When the (010) surface of Ca3Cu2O5 [Immm] (7.6 Å film) is calculated with HSE06 (remark: doubtful: this k-mesh is coarse for a metal), the EA is 4.02 eV.

We ran r2SCAN on the Va_In (q = 0) defect (next to 2 As and 2 P) in monoclinic In₅P₂As₂Sb [Cm, monoclinic] (vs. pure elements, 30 atoms/cell) and found that its defect formation enthalpy ΔHf is 4.06 eV.

We ran SOGGA on the (110) face of tetragonal ScTiPd₂ intermetallic [P4/mmm, tetragonal] (8.9 Å thick) and found that its workfunction is 3.71 eV.

We ran HSE06 on the (110) face of orthorhombic ScHf₃Pt₂ intermetallic [Pmc2₁, orthorhombic] (7.9 Å thick) and found that its calculated band gap Eg is 0.00 eV.